First-principles data

Formula	Case	Functional	Remark	Result
gaseous CoOBr	name: bromooxocobalt	PBE0-D3(BJ)//ωB97X-D3(BJ)	not checked against measurements	AIE (cation rearranges) 10.14 eV; vertical first electron affinity 2.69 eV; adiabatic EA 2.72 eV; vertical electron detachment energy of the anion 2.81 eV
gaseous HNEtMe	name: ethylmethylamine	r2SCAN-D4//ωB97X-D3(BJ)	-	IP_ad 7.80 eV
gaseous ZrF4(OH2)	name: aquatetrafluorozirconium	B2GP-PLYP-D3(BJ)//ωB97X-D3(BJ)	not checked against measurements; DFT may falsely share the charge between the ion's pieces	adiabatic ionisation energy (cation relaxes to weakly associated fragments) 11.82 eV
gaseous WO2H(OiPr)	name: hydrido(isopropoxo)dioxotungsten	B2GP-PLYP-D3(BJ)//ωB97X-D3(BJ)	not checked against measurements	IP_ad 10.41 eV; vertical first electron affinity 0.14 eV; adiabatic EA 0.96 eV; vertical electron detachment energy of the anion 1.87 eV
gaseous TiClBr	name: bromochlorotitanium	CCSD(T)//ωB97X-D3(BJ)	not checked against measurements	IP_ad 8.04 eV; vertical first electron affinity 1.37 eV
gaseous CFI2	name: fluorodiiodomethyl radical	B2GP-PLYP-D3(BJ)//ωB97X-D3(BJ)	-	IP_ad 7.60 eV
gaseous SiF2(acac)	name: (acetylacetonato)difluorosilicon	ωB97M-V//ωB97X-D3(BJ)	not checked against measurements	IP_ad 6.21 eV
gaseous MeCp	name: methylcyclopentadienyl radical	r2SCAN-D4//ωB97X-D3(BJ)	a ground state's spin is unsure	IP_ad 7.84 eV
gaseous AlCl(hfac)	name: chloro(hexafluoroacetylacetonato)aluminium	ωB97M-V//ωB97X-D3(BJ)	not checked against measurements	IP_ad 7.31 eV
gaseous MoO	name: molybdenum monoxide	ωB97M-V//ωB97X-D3(BJ)	a ground state's spin is unsure	IP_ad 7.53 eV
gaseous Re(O)Me	name: methyloxorhenium	ωB97M-V//ωB97X-D3(BJ)	not checked against measurements; a ground state's spin is unsure	IP_ad 8.42 eV; adiabatic EA 1.09 eV; vertical electron detachment energy of the anion 1.33 eV
gaseous CF3CCF3	-	ωB97M-V//ωB97X-D3(BJ)	not checked against measurements	AIE (cation rearranges) 7.94 eV
gaseous SnMe2(acac)	name: (acetylacetonato)dimethyltin	ωB97M-V//ωB97X-D3(BJ)	not checked against measurements	IP_ad 4.90 eV
gaseous CH3CH2OCO	-	ωB97M-V//ωB97X-D3(BJ)	not checked against measurements	IP_ad 6.94 eV
gaseous C4H7 (SMILES [CH]1CCC1)	-	ωB97M-V//ωB97X-D3(BJ)	not checked against measurements	IP_ad 6.85 eV
gaseous SiH(tBu)	name: (tert-butyl)hydridosilicon	ωB97M-V//ωB97X-D3(BJ)	not checked against measurements	IP_ad 7.80 eV